aqueous [Au(C10H13N2O8)(OH)]³⁻, linear, singlet, ligand bound by 1 carboxyl O, protonated at amine N; ligand, in any protonation state: ethylenediaminetetraacetate by B3LYP-D4/C-PCM with 12 explicit outer waters => Au–O(ligand carboxyl) bond distance (mean) 2.057 Å, average Au–O(hydroxide) bond length 2.014 Å, number of H-bonds donated to outer-shell waters 1, total number of HBs accepted from the outer solvating waters 12